{"formula": "cluster of 4 Nb atoms on the clean β-Si₃N₄(0001) surface", "case": "minimum-energy piled-up or vertical arrangement", "xc": "r2SCAN+rVV10", "remark": "an atom lies within the surface; the surface is metastable, as it has a lower form", "shortest Nb-Nb distance within the cluster [Å]": 2.56, "shortest distance to a surface N atom [Å]": 2.15, "net Bader charge on the cluster [e]": 3.30, "net Hirshfeld spin moment on the cluster [μB]": 0.0, "adhesion energy against the free cluster frozen in this shape (positive if bound) [eV]": 15.38}
{"formula": "a 3-atom Nb cluster on α-cristobalite SiO2(101) with 4.9 F per nm²", "case": "lowest heaped or upright form", "xc": "r2SCAN+rVV10", "shortest Nb-Nb distance within the cluster [Å]": 2.26, "shortest distance to a surface F atom [Å]": 2.48, "net Bader charge on the cluster [e]": 0.23, "net Hirshfeld spin moment on the cluster [μB]": 1.0, "adhesion energy against the free cluster frozen in this shape (positive if bound) [eV]": 0.61}